PBEsol ΔSCF on r2SCAN+rVV10 geometries predicts that a Cl atom (in ClH2Si; bonded to Si; accepting an H bond from O) of the adsorbed product of the step O-H* + SiH2Cl2 → O-SiH2Cl* + HCl on germanium (100) surface (2×1) whose dimers each carry one hydrogen atom and one OH group, with all the groups on the same side of the row (adsorbed at an areal density of 0.78/nm²) (remark: its lab check passed, but had no case like this; the product may have lower forms) has a core-level Cl 2p3/2 binding energy (from the vacuum level of the adsorbate-free surface, calibrated to one measured line) of 204.53 eV.